Computed values

With rev-vdW-DF2, we obtain for a sheet of AlGaPBr (remark: doubtful: it includes the strain energy of another functional's geometry) an enthalpy of mixing from the two-dimensional end members Al$_2$PBr and Ga$_2$PBr of the same structure type of -8.306 meV/atom.